Within LDA, AgCuCdSnTe₄ (I-4) (lattice fixed to that of AgCuZnSnTe₄) is found to have a calculated band gap of 0.0 eV.